First-principles data

Task: estimate the r²SCAN+rVV10 result for the reaction Me* + H* → CH4 (ligand's removal by adsorbed hydrogen; following CH4 → Me* + H*) on bare Ta(110) (1.23 nm² cell).
Answer: zero-point correction to the activation barrier 0.00 eV and ZPE contribution to the reaction energy, taken to the separated products 0.11 eV

Task: estimate the PBEsol on HSE06 geometries result for B on Si's site next to Ge on Si's site in 4H-SiC (P63mc) (4H polytype, charge 0, spin 1/2, on the hexagonal site of Si and the hexagonal site of Si, about C1 symmetry, nucleus: Ge with 4 C at 1.96 to 1.98 Å, part of the defect, 3.66 Å from the atom with the most spin) (remark: the isotropic part lacks core polarization).
Answer: ⁷³Ge Fermi contact hyperfine interaction 0.98 MHz and ⁷³Ge anisotropic hf coupling A_aniso (A∥ = A_iso + 2A_aniso) -0.10 MHz